Simulation summary

We ran r²SCAN+U on Pb2NiO4 (P4122) and found that its volumetric mass density is 8.73 g/cm^3.
We ran r²SCAN on the (001) surface of Cs3ReO5 (P212121) and found that its surface energy σ is 0.16 J/m².
When Sc10TaNb9O40 (P2) is calculated with r²SCAN, the optical permittivity ε_opt is 4.95, the wavenumber of the lowest optical phonon at the Γ point is 91 cm⁻¹, the highest phonon frequency at Γ with the non-analytical term correction is 849 cm⁻¹ and the average frequency ω_avg of the polar lattice vibrations is 258 cm⁻¹.
When CaInO2 (R-3m) is calculated with r²SCAN, the enthalpy of formation is -2.05 eV/atom.